Computed values

## wurtzite GaN (P63mc), F on N's site next to a vacancy of Ga, charge +2, spin 3/2, about Cs symmetry, nucleus: Ga with 4 N at 1.93 to 1.95 Å, 1.94 Å from the atom with the most spin, mean of 2 alike
DFT-HSE06 results
remark: a state with opposed spins is lower; the ground state is unsure
⁶⁹Ga quadrupolar coupling constant CQ: 12.6 MHz
electric field gradient asymmetry parameter: 0.16
spin density integrated over the atom's Voronoi cell: -0.005 electrons
net s-electron spin within the atom's projector augmented-wave sphere: -0.006 electrons
local p-channel spin population (PAW-sphere projection): -0.011 electrons
d-orbital spin population in the atom's PAW sphere: 0.009 electrons